(110)-cut slab of alpha-PbO2-type SnO2 (Pbcn) with 4 cationic layers and vacuum on both sides, Miller indices referred to a 4.7 × 5.7 × 5.2 Å cell, 2 HF adsorbed per 39 Å² surface cell on each side by r2SCAN+rVV10 (remark: not checked against measurements) => surface energy (mean of both faces, relative to the crystal and free HF at 0 K) -0.31 J/m^2, relative energy (bulk P42/mnm rutile plus free HF at 0 K taken as zero) -52.4 meV per cation, energy of the parent bulk crystal relative to bulk rutile (P42/mnm) 41.3 meV per cation, [E(slab + n HF) − E(bare slab) − n E(HF)]/n -2.453 eV
monoclinic HfO2 (P21/c), La on Hf's site next to Ta on Hf's site, charge +1, spin 1/2, about C1 symmetry, nucleus: La with 7 O at 2.29 to 2.42 Å, part of the defect, 2.35 Å from the atom with the most spin by r2SCAN on HSE06 geometries => Voronoi spin population of the atom 0.025 electrons